monoclinic HfO2 (P21/c), Sn on Hf's site next to interstitial F
functional: HSE06
remark: Sn_Hf–F_i can rearrange into a lower defect; F_i can rearrange into a lower defect
binding energy ((Sn_Hf–F_i) (q = -1) formed from Sn_Hf (q = 0) + F_i (q = -1), positive = bound): 0.06 eV
binding energy ((Sn_Hf–F_i) (q = -3) formed from Sn_Hf (q = -2) + F_i (q = -1), positive = bound): 0.12 eV